crystal  space group  functional  formation energy [eV per atom]
Ca₃SbP  Cm  r2SCAN+rVV10  -1.23
Cm₃AsSe₂  Immm  r2SCAN+rVV10  -1.87
CaMnI₄  C2/m  r2SCAN+U+rVV10  -1.33
Sc₅Zr  Cm  r²SCAN  0.01
Cs₂TlRuOF₅  I4mm  r²SCAN  -2.29
Zr₅FePt₂  Pbam  r²SCAN  -0.58
Sc₃RhGa₂AlSn₂  Amm2  r²SCAN  -0.72
V₃O₅F  P1̄  r2SCAN+U  -2.60
HoCl₂F  Immm  r2SCAN+rVV10  -3.28
ScCo₂BC  Cmcm  r²SCAN  -0.35
In₃NpBr₇  Cm  r2SCAN+U  -1.13
LiTl₃S₂  C2/m  r2SCAN+rVV10  -0.66
Tl₂ThBr₆  P2₁/c  r2SCAN+rVV10  -1.53
Y₂Co₂Sn  C2/c  r²SCAN  -0.37
VFeRh₄Zn₂  P4/mmm  r²SCAN  -0.47
Na5PS4Cl2  Amm2  r²SCAN  -1.36
Sb₃AsTe₃  R3̄m  r2SCAN+rVV10  -0.07
KEu(SeO₃)₂  C2/c  r²SCAN  -1.74
Cu₅FeCl₁₂  P1̄  r2SCAN+U+rVV10  -0.82
K₂Zn₃(SeO₃)₄  C2/c  r²SCAN  -1.33
WMo₃Te₂Se₂S₄  P3m1  r2SCAN+rVV10  -0.69
Ti₂Ta₂Mo₃  C2/m  r²SCAN  -0.13
Hf4C2O  C2/m  r²SCAN  -1.41
CaYIO₆  P3̄1c  r²SCAN  -2.06